First-principles data

Crystal & Space group & Case & Method & Remark & Substitution energy [eV] \\
\hline
Hf3Si2 & P4/mbm & Pb substituting for Si, 1 in 12 & hybrid DFT (HSE06) & - & 2.6 \\
V7Ir & I4/mmm & Mn substituting for V (site 2 of 3), 1 in 28 & DFT (r2SCAN) & - & 0.0 \\
C2Hf3N4Ti3 & P3m1 & Nb substituting for Hf (site 2 of 3), 1 in 12 & r2SCAN+SOC & - & 1.3 \\
Ag2Al6Ga3 & R-3m & Hg substituting for Ga (site 1 of 2), 1 in 12 & DFT (PBEsol) & - & 0.3 \\
zinc orthosilicate-V & - & Mg substituting for Zn (site 3 of 3), 1 in 8 & DFT (PBEsol) & - & -3.0 \\
BaLaSi2Zn2 & P-3m1 & Cd substituting for Zn, 1 in 8 & DFT (r2SCAN) & - & 0.4 \\
zinc-blende GaN & F-43m & Rh substituting for Ga, 1 in 16 & GAM & - & 4.5 \\
BiMg2O6Y & R3 & W substituting for Bi, 1 in 4 & DFT (r2SCAN) & - & -4.8 \\
Cu3Pd4V & Pmma & Mo substituting for vanadium, 1 in 4 & SevenNet-l3i5 (machine-learned potential) & - & 0.8 \\
modified spinel dimagnesium silicate & - & Na substituting for Mg (site 1 of 3), 1 in 8 & hybrid DFT (HSE06) & doubtful: it includes the strain energy of another functional's geometry & 5.4 \\
Ge2SeSn2Te3 & R3m & Li substituting for Ge (next to 3 Se and 3 Te), 1 in 8 & DFT (PBEsol) & - & -1.5 \\
Cu3AsS4 & P-43m & Si substituting for S, 1 in 16 & MS-PBEl & doubtful: it includes the strain energy of another functional's geometry & 1.6 \\
Ni5Ta & Cmmm & Ti substituting for Ta, 1 in 6 & PET-OMAD-S (machine-learned potential) & - & -0.4 \\
In2SSe & P3m1 & Br substituting for Se (site 2 of 3), 1 in 9 & rVV10 & - & 0.4 \\
Ba2O6RuSr & R-3 & S substituting for O, 1 in 18 & hybrid DFT (HSE06) & not the ground state & 1.9 \\
PtCoO2 & R-3m & Sn substituting for Co, 1 in 7 & r2SCAN+rVV10 & - & 1.3 \\
MgTi5Ni6 & C2/m & Ag substituting for Ti (site 2 of 3), 1 in 10 & PET-MAD-S 1.6 (machine-learned potential) & - & 0.4 \\
MgZnZr4 & P4/mmm & Ti substituting for Zr (next to 4 Mg and 8 Zr), 1 in 16 & MACE-MPA-0 (machine-learned potential) & doubtful: it relaxed to a cell whose proportions differ from the given one's by over 8% & 0.3 \\
TaAs & I41md & Hf substituting for Ta, 1 in 18 & PET-MAD-S 1.6 (machine-learned potential) & - & -0.9 \\
AgHg2AlTe4 & I-42m & Pt substituting for Ag, 1 in 4 & DFT (LDA) & doubtful: it includes the strain energy of another functional's geometry & 0.8 \\
AuGa3Ti4 & P4/mmm & Ge substituting for Ga (site 2 of 2), 1 in 12 & DFT (PBEsol) & - & -0.1 \\
Be2Te3Zn & Cc & Cu substituting for Zn, 1 in 6 & hybrid DFT (HSE06) & doubtful: it includes the strain energy of another functional's geometry & 1.5 \\
TaNb2SiC4 & P3m1 & N substituting for C (next to 3 Nb and 1 Si), 1 in 16 & PET-OMAD-S (machine-learned potential) & - & -2.1 \\
SrPt2Si & P3212 & Ca substituting for Sr, 1 in 9 & PET-MAD-S 1.6 (machine-learned potential) & - & 0.0 \\
Pd4Si & Fdd2 & Ga substituting for Si, 1 in 6 & DFT (r2SCAN) & doubtful: it includes the strain energy of another functional's geometry & 0.9 \\
GaPtZr & P-62c & Sc substituting for Zr, 1 in 12 & DFT (r2SCAN) & - & -0.3 \\
CoGeMn & P6_3/mmc & Bi substituting for Co, 1 in 12 & DFT (r2SCAN) & doubtful & 2.9 \\
hexagonal Mn3Ge & P63/mmc & Na substituting for Mn, 1 in 18 & DFT (r2SCAN) & - & 1.1 \\
S4TaTl3 & I-43m & Nb substituting for Ta, 1 in 4 & hybrid DFT (HSE06) & doubtful: it includes the strain energy of another functional's geometry & 0.2 \\
Au3Ca2SnZn4 & C222 & In substituting for Au (8-fold site), 1 in 9 & PET-OMat-S (machine-learned potential) & - & 0.7 \\
Ga5IrU & P4/mmm & Al substituting for Ga (12-fold site), 1 in 20 & hybrid DFT (HSE06) & - & 0.1 \\
Pd2SeS3 & P21 & Te substituting for Se, 1 in 4 & DFT (r2SCAN) & doubtful: it includes the strain energy of another functional's geometry & 0.2 \\